First-principles data

According to PBEsol, Sc3AlO in Pm-3m (+3% biaxial strain in the (111) plane, other dimensions held) has a density of states N(E) averaged over approximately E<sub>F</sub> ± 0.2 eV of 0.713 states/eV per atom, a strain-induced change in total energy of 22.37 meV/atom and an average in-plane stress (tensile positive) of 6.952 GPa.